Calculated properties

| Compound | Space group | Theory | Interband imaginary permittivity ε″ at 3 eV | Interband imaginary permittivity ε″ at 5 eV |
|---|---|---|---|---|
| LaYNi2 | #38 | DFT (r2SCAN) | 13 | 6.8 |
| CrRuZn | #107 | DFT (r2SCAN) | 20 | 8.6 |